Computed values

Within r2SCAN+rVV10, a monoclinic NbSe3(10-1)/rhombohedral RbYS2(0001) stack is found to have a shortest interatomic distance across the interface of 3.29 Å and an interface dipole barrier of 2.83 eV.
Within r2SCAN with HSE06 band edges, α-FeSi2 on top of Ge(110) is found to have an electron barrier height of 0.582 eV and a hole barrier height of 0.0708 eV.
Within r2SCAN+rVV10 with HSE06 band edges, cubic Pd3Sn(111) on cubic SrTe(100) (remark: this method failed a lab check: a barrier's change between two metals on one substrate) is found to have an electron barrier height of 0.822 eV and a hole barrier height of 1.38 eV.
PtSeTe/MoTeSe bilayer was studied in r2SCAN+rVV10 with HSE06 band edges, where its conduction-band offset (PtSeTe minus MoTeSe) equals 0.393 eV.
Fm-3m Ag(111) on P-3m1 AgScSe2(10-12), fit 3 was studied in r2SCAN+rVV10 with HSE06 band edges (remark: this method failed a lab check: a barrier's change between two metals on one substrate), where its electron barrier height equals 0.390 eV and its hole barrier height equals 0.961 eV.
P-3m1 MgAl2C2(10-11) on C2/c BiVO4(11-1) was studied in r2SCAN+rVV10, where its interface separation energy equals 1.38 J m⁻², its shortest interatomic distance across the interface equals 1.81 Å and its interface dipole barrier equals -0.321 eV.
MgBr2 on MgPSe3 was studied in r2SCAN+rVV10, where its interlayer binding energy per unit area equals 10.2 meV Å⁻², its d_interlayer equals 3.59 Å and its interfacial dipole step ΔV equals -0.0525 eV.
Within r2SCAN+rVV10 with HSE06 band edges, the orthorhombic Ba2ZnBi2(110)/rhombohedral InSe(0001) heterointerface is found to have a valence-band offset (Ba2ZnBi2 minus InSe) of 1.96 eV and a conduction-band offset (Ba2ZnBi2 minus InSe) of 0.869 eV.